| formula | symmetry | system | functional | remark | step dipole per period along the edge (positive values lower the work function) [D] |
|---|---|---|---|---|---|
| cubic TiN | Fm3̄m, #225 | open ledge along [112̄] on the (111) surface terminated by the N layer, unreconstructed, step height one layer, (243) vicinal with 8.9 Å terraces, runner-up edge termination by PBEsol energy (chemical potentials midway between pure-element limits), minimum-coordination atom N with 2 neighbours, stoichiometric step | LDA on rescaled PBEsol geometries | such dipoles came out smaller than the few measured ones | 0.710 |
| Co | P63/mmc | step along [-12-10] (that of faces tilted towards (0001)) on the (10-11) surface, unreconstructed, terrace ending in a close pair of planes, one layer high, from the vicinal (20-23) surface with terraces 10.0 Å wide, second lowest-energy edge termination in PBEsol, whose least coordinated atom is Co with 7 neighbours | LDA on rescaled PBEsol geometries | such dipoles came out smaller than the few measured ones | 0.122 |